{"formula": "BaSrHf3S8", "sg": "Cm", "xc": "DFT-r2SCAN", "frequency of the lowest Γ-point optical mode (negative values denote imaginary frequencies) [cm-1]": 58.71}
{"formula": "rhombohedral Cd5SeTe4", "sg": "R3m", "xc": "Stillinger-Weber (force field)", "frequency of the lowest Γ-point optical mode (negative values denote imaginary frequencies) [cm-1]": 30.99}
{"formula": "orthorhombic W3Rh5", "sg": "Amm2", "case": "at 6 GPa", "xc": "PET-OMat-S (machine-learned potential)", "frequency of the lowest Γ-point optical mode (negative values denote imaginary frequencies) [cm-1]": 99.24}
{"formula": "PbIn2S2Te2", "sg": "R3m", "xc": "r2SCAN+rVV10", "frequency of the lowest Γ-point optical mode (negative values denote imaginary frequencies) [cm-1]": -58.24}
{"formula": "monoclinic Sr2SnGaSi", "sg": "Pm", "xc": "DFT-HSE06", "frequency of the lowest Γ-point optical mode (negative values denote imaginary frequencies) [cm-1]": 75.66}
{"formula": "tetragonal AgGaSn2", "sg": "P4/mmm", "xc": "PET-OMat-S (machine-learned potential)", "frequency of the lowest Γ-point optical mode (negative values denote imaginary frequencies) [cm-1]": 35.96}
{"formula": "orthorhombic MgZn4S3Te2", "sg": "Imm2", "case": "using the CdZn4S3Te2 cell parameters", "xc": "DFT-PBEsol", "frequency of the lowest Γ-point optical mode (negative values denote imaginary frequencies) [cm-1]": 39.19}
{"formula": "orthorhombic HfZr2Co3Zn3In3", "sg": "Imm2", "xc": "PET-MAD-S 1.6 (machine-learned potential)", "frequency of the lowest Γ-point optical mode (negative values denote imaginary frequencies) [cm-1]": 54.70}
{"formula": "tetragonal LaRh2In2B", "sg": "P4/mmm", "xc": "DFT-PBEsol", "frequency of the lowest Γ-point optical mode (negative values denote imaginary frequencies) [cm-1]": 77.34}
{"formula": "diamond (C)", "case": "biaxially strained by +1.2% in the (110) plane", "xc": "DFT-PBEsol", "frequency of the lowest Γ-point optical mode (negative values denote imaginary frequencies) [cm-1]": 1264, "average lattice thermal conductivity at 300 K [W m-1 K-1]": 2127, "orientation-averaged phonon thermal conductivity at 300 K for isotopically pure material [W m-1 K-1]": 2971, "experimental value": "unstrained C (diamond, Fd-3m): thermal conductivity = 2000 W/(m K) (293 K)"}
{"formula": "D022 VAl3", "case": "biaxially strained by +1% in the (110) plane", "xc": "DFT-r2SCAN", "frequency of the lowest Γ-point optical mode (negative values denote imaginary frequencies) [cm-1]": 221.7}
{"formula": "cubic LiScCuAl", "sg": "F-43m", "case": "using the LiScAuAl cell parameters", "xc": "DFT-r2SCAN", "frequency of the lowest Γ-point optical mode (negative values denote imaginary frequencies) [cm-1]": 162.8}
{"formula": "BaPdGa", "sg": "P4/nmm", "xc": "DFT-r2SCAN", "frequency of the lowest Γ-point optical mode (negative values denote imaginary frequencies) [cm-1]": 14.29}
{"formula": "tetragonal IrPdGe4", "sg": "P4/mmm", "case": "using the IrNiGe4 cell parameters", "xc": "MACE-MPA-0 (machine-learned potential)", "frequency of the lowest Γ-point optical mode (negative values denote imaginary frequencies) [cm-1]": 67.87}
{"formula": "cubic CaLaAuIn", "sg": "F-43m", "xc": "DFT-HSE06", "frequency of the lowest Γ-point optical mode (negative values denote imaginary frequencies) [cm-1]": 41.80}
{"formula": "Ba3GeSn2O9", "sg": "P-3m1", "xc": "DFT-r2SCAN", "frequency of the lowest Γ-point optical mode (negative values denote imaginary frequencies) [cm-1]": 111.0}
{"formula": "tetragonal Pd3FeAg2", "sg": "P4/mmm", "xc": "EAM (force field)", "remark": "doubtful: it relaxed to a cell whose proportions differ from the given one's by over 8%", "frequency of the lowest Γ-point optical mode (negative values denote imaginary frequencies) [cm-1]": 59.97}
{"formula": "orthorhombic ZnV2O6", "sg": "Amm2", "case": "biaxially strained by +2% in the (001) plane", "xc": "DFT-r2SCAN", "frequency of the lowest Γ-point optical mode (negative values denote imaginary frequencies) [cm-1]": 43.80, "mean electronic dielectric constant ε∞": 3.777, "direction-averaged n(0)": 1.943}
{"formula": "CuInGe2O6", "sg": "R3", "xc": "DFT-PBEsol", "frequency of the lowest Γ-point optical mode (negative values denote imaginary frequencies) [cm-1]": 94.05}
{"formula": "rhombohedral HfNbC2", "sg": "R3m", "xc": "DFT-r2SCAN", "frequency of the lowest Γ-point optical mode (negative values denote imaginary frequencies) [cm-1]": 135.2}
{"formula": "orthorhombic B3As2Sb", "sg": "Imm2", "case": "biaxially strained by -1.2% in the (010) plane", "xc": "DFT-PBEsol", "frequency of the lowest Γ-point optical mode (negative values denote imaginary frequencies) [cm-1]": 139.4}
{"formula": "orthorhombic Li2SiSSe2", "sg": "Imm2", "xc": "LC-ωPBE", "frequency of the lowest Γ-point optical mode (negative values denote imaginary frequencies) [cm-1]": 59.59}
{"formula": "rhombohedral B5P3Sb2", "sg": "R3m", "case": "biaxially strained by +3% in the (0001) plane", "xc": "SevenNet-0+D3(BJ) (machine-learned potential)", "frequency of the lowest Γ-point optical mode (negative values denote imaginary frequencies) [cm-1]": 61.92}
{"formula": "trigonal TiSnPtS6", "sg": "P3m1", "case": "[1-100], [11-20] shear strain component = +1.8%", "xc": "PET-MAD-S 1.6+D3(BJ) (machine-learned potential)", "frequency of the lowest Γ-point optical mode (negative values denote imaginary frequencies) [cm-1]": 28.04}
{"formula": "tetragonal MgCdSn2Sb4", "sg": "I-4", "xc": "SevenNet-l3i5 (machine-learned potential)", "frequency of the lowest Γ-point optical mode (negative values denote imaginary frequencies) [cm-1]": 28.11}
{"formula": "monoclinic MoSTe", "sg": "Cm", "case": "-3% [010] uniaxial strain", "xc": "PET-OMat-S+D3(BJ) (machine-learned potential)", "frequency of the lowest Γ-point optical mode (negative values denote imaginary frequencies) [cm-1]": 78.49}
{"formula": "orthorhombic Rb2Cu2HfS4", "sg": "C222", "case": "+1.5% [001] uniaxial strain", "xc": "DFT-r2SCAN", "frequency of the lowest Γ-point optical mode (negative values denote imaginary frequencies) [cm-1]": 52.53}
{"formula": "rhombohedral In3Al2AsSb4", "sg": "R3m", "xc": "DFT-r2SCAN", "frequency of the lowest Γ-point optical mode (negative values denote imaginary frequencies) [cm-1]": 29.48}
{"formula": "HfRu2TiO8", "sg": "Cmmm", "xc": "DFT-r2SCAN", "frequency of the lowest Γ-point optical mode (negative values denote imaginary frequencies) [cm-1]": 97.14}
{"formula": "tetragonal Ti2ZnSi", "sg": "P4/mmm", "xc": "SevenNet-0 (machine-learned potential)", "frequency of the lowest Γ-point optical mode (negative values denote imaginary frequencies) [cm-1]": 124.4}
{"formula": "L12 TiAl3", "sg": "Pm-3m", "case": "[110], [001] shear strain component = +4.5%", "xc": "DFT-PBEsol", "frequency of the lowest Γ-point optical mode (negative values denote imaginary frequencies) [cm-1]": 254.2}
{"formula": "BeCdSeTe", "sg": "Pmm2", "case": "+1.5% biaxial strain in the (100) plane, other dimensions held", "xc": "DFT-PBEsol", "frequency of the lowest Γ-point optical mode (negative values denote imaginary frequencies) [cm-1]": 65.40}